Calculated properties

Task: estimate the r²SCAN molecular dynamics result for the recoil ejection of HfF from the surface of fluorinated monoclinic HfO2(-111) with 18.3 × 10¹⁴ F atoms/cm² (collective outward surface-normal recoil of 22.25 eV on HfF with its co-shared ligands, 4 Hf-O, 3 Hf-F and 1 F-Hf substrate bonds, Hf 2.72 Å below the highest atom, 1.31 nm² cell, 0 K, one trajectory, ejecta = kicked atoms and ligands that came along, less those that separated) (remark: may be off, as the trajectory didn't conserve energy well).
Answer: kinetic energy of the departing fragment along the normal (at 247.39 fs) 2.88 eV, kinetic energy of the departing fragment along the normal (at 285.38 fs) 1.64 eV, kinetic energy of the departing fragment along the normal (at 327 fs) 1.86 eV and kinetic energy of the departing fragment along the normal (at 367.49 fs) 1.56 eV